First-principles data

S–Se pair (neutral atoms, isolated), head-on impact, CM-frame energies, lowest electronic state obtained by scalar-relativistic LDA (remark: not checked against measurements) → distance of closest approach (at 1 eV) 1.564 Å, distance of closest approach (at 3 eV) 1.519 Å, distance of closest approach (at 10 eV) 1.408 Å, distance of closest approach (at 30 eV) 1.238 Å, distance of closest approach (at 100 eV) 0.983 Å, distance of closest approach (at 300 eV) 0.731 Å